DFT results

Q: What does DFT-r2SCAN give for intermetallic TiNiRh4Zn2 in P4/mmm?
A: The mean atoms-in-molecules (AIM) charge on Ti is 1.56 e, the mean atoms-in-molecules (AIM) charge on Ni is 0.27 e, the mean atoms-in-molecules (AIM) charge on Rh is -0.64 e and the mean atoms-in-molecules (AIM) charge on Zn is 0.36 e.